Formula	Space group	System	Method	Remark	Result
amorphous oxide with a metal composition of In:Ga:Zn = 1:4:1	-	O atom (bonded to 1 Ga and 2 Zn at 1.78 to 2.02 Å), defect-free quenched configuration #5	DFT (r2SCAN)	such values missed their lab check; a learned potential made the glass	¹⁷O C_Q 5.24 MHz; electric-field-gradient (EFG) asymmetry η 0.81
elemental ruthenium (Ru)	Fm-3m, no. 225	[11-2] shear on (111) at fixed hydrostatic p = 4 GPa, other σ$_{ij}$ relaxed, σ and ε taken with respect to the unsheared state at p	DFT (r2SCAN)	past the first instability in r2SCAN	min. Ru-Ru distance at max. stress (neighbors defined at zero strain) 2.61 Å; longest Ru–Ru bond length at peak stress (bonds as defined in the unstrained crystal) 2.96 Å
amorphous InGaZnO4 (cooled at 3 K/ps)	-	metal with a share of the trapped electrons at an O vacancy (charge 0)	HSE06 on r2SCAN geometries	such values missed their lab check; a learned potential made the glass	site-averaged magnitude of the ⁷¹Ga NMR quadrupolar coupling C_Q (20 such Ga sites) 22.2 MHz; minimum magnitude of C_Q(⁷¹Ga) over 20 such Ga sites 9.2 MHz; absolute ⁷¹Ga C_Q (highest of 20 sites where that metal is Ga) 49.6 MHz; std. dev. (1σ) of abs(C_Q) for ⁷¹Ga over 20 sites where the atom is Ga 9.2 MHz
amorphous ternary oxide containing indium and gallium in a mole ratio of 1 to 5	-	Ga atom (bonded to 4 O; 3.07 Å from the defect) at an O vacancy holding one H (charge +1; as H on metal; the missing O was bonded to 3 Ga; nearest metals Ga at 1.9 Å, Ga at 2.1 Å, Ga at 2.4 Å, Ga at 3.4 Å and Ga at 3.6 Å)	DFT (r2SCAN)	such values missed their lab check; a learned potential made the glass; includes a lasting rearrangement of the glass; the sign means little, as η is near 1	nuclear quadrupole coupling constant C_Q of ⁷¹Ga 11.4 MHz; electric-field-gradient (EFG) asymmetry η 0.91
reaction AlH3(N(CH3)3)* → AlH3* + N(CH3)3* on Al/Rh-terminated RhAl(110) precovered with 5.9 Cl per nm²	-	surface cell area 1.01 nm²	RPBE//rev-vdW-DF2	the layer rearranges into a higher form than its reference, and a lower one may exist; the barrier may be too high, as the path starts above the reactants' lowest state; only an estimate, as no saddle converged	E$_{TS}$ − E$_{IS}$, with the adsorbed reactant as initial state 1.12 eV
stepped (000-1) surface of 4H-SiC (bilayer step height), all other surface sites capped by H	-	reaction SiH2Cl* + H* → SiH2* + HCl(g) (elimination from an adsorbed fragment; the group's Cl leaves with the other site's H, and its Si atom bonds to that site) at an atom of a step's edge and a top atom bonded to it (Si-SiH2Cl and C-H), 2.62 nm² surface cell	transition-state theory on RPBE//r2SCAN+rVV10	not checked against measurements	log10[k(1100 °C)/s⁻¹] 2.9; log10[k(1350 °C)/s⁻¹] 4.4; log10[k(1600 °C)/s⁻¹] 5.6
titanium monosilicide (TiSi)	Pnma, no. 62	Mn diffusion via vacancies, substituting for Ti, with an Ti vacancy partner, cell setting b < c < a	RPBE on r2SCAN geometries	not checked against measurements; activation energies built on it missed their lab check	diffusion barrier along [010] 2.95 eV; upper limit on the migration energy for diffusion in all three dimensions 3.37 eV; energy of the highest solute–vacancy exchange transition state above the lowest-energy solute–vacancy pair 1.90 eV
α-quartz silicon(IV) oxide	P3$_2$21, no. 154	pair made of H in an interstitial position and a substitutional Zr impurity at the Si site, total magnetic moment 1 μB for q = 0 and 0 μB for q = -1, metastable configuration at q = -1	HISS + one-dimensional multiphonon theory with HSE06 coupling	one charge is never the lowest (negative U); one vibration describes it poorly; such values missed their lab check badly, and real capture can be far faster	electron-capture cross section of the 0 charge state at 300 K, direct multiphonon process 1.5e-15 cm²
Si(100)-(2×1) surface with all dimers doubly occupied by H (one per dimer atom)	-	one impact of a neutral 15 eV Ar atom, incident at 0° to the surface normal, trajectory 1.92 Å and 0.14 Å from two Si atoms at 1.2 Å and 2.5 Å below the top respectively, 0 K slab, depth zero at the host's highest atom and increasing inward	r2SCAN molecular dynamics	one trajectory, not a mean	nearest-neighbor distance of the projectile at t = 48.3 fs 1.85 Å; nearest-neighbor distance of the projectile at t = 63.7 fs 2.15 Å; nearest-neighbor distance of the projectile at t = 147.3 fs 3.16 Å; nearest-neighbor distance of the projectile at t = 272.7 fs 2.44 Å; nearest-neighbor distance of the projectile at t = 389.3 fs 2.97 Å; nearest-neighbor distance of the projectile at t = 457.5 fs 2.97 Å
pristine monoclinic HfO$_2$(001)	-	Si atom (bonded to 3 H and Si) of intact adsorbed Si2H6, areal coverage of 0.95 per square nanometer	PBEsol ΔSCF on r2SCAN+rVV10 geometries	its lab check passed, but had no case like this; the surface is metastable, as it has a lower form; at best metastable, as a reacted form is lower; a bond of the surface opens	Si 2p3/2 core-level binding energy (CLBE, from the surface's pre-adsorption vacuum level, aligned to one measured peak) 106.15 eV
beta-Ga2O3	C2/m	Zn on Ga's site next to a vacancy of O, charge 0, spin 1/2, on the O site with 3 Ga at a mean 1.91 Å and the Ga site with 6 O at a mean 2.00 Å, about C1 symmetry, nucleus: O with 3 Ga at 1.85 to 1.91 Å, 3.47 Å from the atom with the most spin	hybrid DFT (HSE06)	this charge is never the stable one	site-projected net spin of p character (PAW sphere) 0.008 electrons
wet-etch step in which aqueous OH⁻ breaks the Si-N bond of the SiCN cluster model SiF$_3$-N(CH$_3$)SiH$_3$	-	with 3 extra explicit water molecules and 1 M etchant, via an associative route	ωB97M-V/SMD//B3LYP-D4	this method missed its lab check	G(product complex) − G(separated reactants) at 25 °C -99.3 kJ mol⁻¹
otherwise clean GaAs(111)A (2×2)	-	reaction C2H5* + H* → C2H6(g) (recombinative desorption) at two bonded surface atoms (Ga-C2H5 and As-H), 1.66 nm² surface cell	r2SCAN+rVV10	-	zero-point vibrational energy correction to the barrier height -0.07 eV; difference in zero-point energy between the separated products and the reactant state (products minus reactant) 0.07 eV
clean (110) InP	-	reaction Sb(CH3)3(g) → Sb(CH3)2* + CH3* (dissociative adsorption; Sb(CH3)2 goes to the P atom and CH3 to the In atom) at two bonded surface atoms (bare In and bare P), 1.47 nm² supercell	r2SCAN+rVV10	charges from the smooth valence density	total Bader charge of the atoms that came from the gas, at the transition state 0.07 e; net Bader charge on the gas-derived atoms with the products adsorbed -0.05 e
the reaction Al(acac)Cl2* → Al(acac)Cl* + Cl* on Al/Cu-terminated η2-CuAl(001) (axes b < c < a)	-	acac: acetylacetonate	RPBE//rev-vdW-DF2	this method puts whole depositions too far uphill	surface reaction energy ΔE, each adsorbate in its own cell -0.47 eV
Si3≡Si• dangling bond near the Al$_2$O$_3$/Si(001) interface	-	0.9 Å into the Si from interface 1, the upper (001) face of Si against Al2O3, total charge 0, reaction: Si• + H2 → Si-H + H	RPBE	one path at one site in one model; the bonds that change differ from those named; the same calculation in HSE06 missed its lab check	ΔE of reaction, isolated reactants to isolated products 1.69 eV
SiO2 on Si0.5Ge0.5(001) strained to Si	-	Si dangling bond (backed by two Si and one Ge, a model of the Pb1 centre) near the interface, 1.0 Å into the Si0.5Ge0.5 from interface 1, total charge 0, reaction: Si• + HF → Si-F + H	LC-ωPBE	one path at one site in one model; the released atom ends up bonded, not free; not checked against measurements	initial-state energy on the reaction path, measured from the bare neutral dangling bond and isolated HF -0.08 eV; relative energy of the final state (zero: separated neutral dangling bond and HF gas molecule) 0.25 eV
amorphous ternary oxide containing gallium and zinc in a mole ratio of 1 to 2	-	Zn atom (bonded to 4 O; 3.19 Å from the defect) at interstitial H (charge +1; as a hydroxyl; nearest metals Zn at 2.4 Å, Zn at 2.5 Å, Zn at 2.6 Å, Zn at 3.2 Å and Zn at 3.2 Å)	DFT (r2SCAN)	not checked against measurements; a learned potential made the glass; without the cell's charged background, about 0.2 eV higher per unit of positive charge; with the core hole its sign may differ	initial-state Zn 1s core-level shift (CLS) from the mean Zn binding energy in the defect-free film 0.22 eV; defect-induced initial-state shift in the Zn 1s binding energy of the same atom 0.08 eV
ScAl	Pm-3m, no. 221	freestanding 3.02 nm (111) film, 31-atomic-layer slab, Al termination on both surfaces, 300 K, current ∥ [1-21]	RPBE on rescaled r2SCAN geometries	not checked against measurements	Sharvin conductance per unit width with E$_F$ shifted by -0.2 eV 10.2 G₀/nm; Sharvin conductance per unit width with E$_F$ shifted by -0.1 eV 9.70 G₀/nm; Sharvin conductance per unit width with E$_F$ shifted by +0.1 eV 10.8 G₀/nm; Sharvin conductance per unit width with E$_F$ shifted by +0.2 eV 12.1 G₀/nm
dissociation of adsorbed MoOCl$_4$ into adsorbed MoOCl$_3$ and Cl on CH$_3$-precovered Mo(321) (7.2 CH$_3$ per nm²)	-	surface cell area 1.11 nm²	rev-vdW-DF2	this method missed its lab check on clean surfaces' barriers; the saddle has no imaginary mode on a rigid slab; the layer rearranges into a higher form than its reference, and a lower one may exist; the search may have missed a lower arrangement of the layer	difference in gas-referenced transition-state energy between the covered and clean surfaces (covered − clean) 3.79 eV
the aqueous reaction HF + SiF3(SiH2SiH3) → SiF4 + Si2H6	-	undissociated molecules at 1 mol/L in pure water, no explicit solvent	LC-ωPBE-D3(BJ)/SMD//B3LYP-D4	checked against only a few measurements; the continuum hydrates HF too weakly	free-energy change ΔG from reactants to products at 25 °C -113.2 kJ mol⁻¹
monoclinic ZrO2	P21/c	Ba on Zr's site, charge -1, spin 1/2, about C1 symmetry, nucleus: Zr with 7 O at 1.99 to 2.36 Å, 2.29 Å from the atom with the most spin	DD-PBE0 on HSE06 geometries	this charge is never the stable one; the isotropic part is numerically unsure by about 3 MHz; the isotropic part lacks core polarization	isotropic component of the ⁹¹Zr hyperfine tensor 12.1 MHz
In$_2$O$_3$ (amorphous)	-	In atom (neighbours O at 2.08, 2.10, 2.11, 2.21 and 2.22 Å; nearest metal In at 3.31 Å; 2.68 Å from the defect) at interstitial H (charge +1; as a hydroxyl; nearest metals In at 2.7 Å, In at 2.7 Å, In at 2.7 Å, In at 3.2 Å and In at 3.8 Å)	LAK ΔSCF on r2SCAN geometries	not checked against measurements; a learned potential made the glass; the structure isn't a minimum in HSE06; without the cell's charged background, about 0.2 eV higher per unit of positive charge	XPS chemical shift ΔE$_b$ of the In 3d level relative to its mean in the defect-free film 0.40 eV
amorphous oxide with a metal composition of In:Ga:Zn = 3:2:1	-	Zn atom (bonded to 4 O at 1.90 to 2.09 Å), defect-free quenched configuration #6	HSE06 on r2SCAN geometries	such values missed their lab check; a learned potential made the glass	nuclear quadrupole coupling constant C_Q of ⁶⁷Zn 22.3 MHz